DFT results

Q: What does r2SCAN give for monoclinic InLiNa4O4 (C2, #5)?
A: The highest phonon frequency at q = 0 for the cell used in the calculation is 527.2 cm⁻¹ and the mixing enthalpy with respect to C2/m Li5InO4 and C2/m Na5InO4 is 31.26 meV/atom.